Calculated properties

formula & system & method & remark & added thermal resistivity at 300 K [m K/kW] \\
\hline
β-trisilicon tetranitride & arsenic-on-nitrogen substitution (AsN), N(6h) site, charge state 0, As displaced off-site on relaxation, defect density 1e20 cm⁻³, isotropic average & r²SCAN + T-matrix and Boltzmann transport & this method missed its lab check; may not be converged in the phonon mesh; this method makes the pure crystal's conductivity far too high & 8.7 \\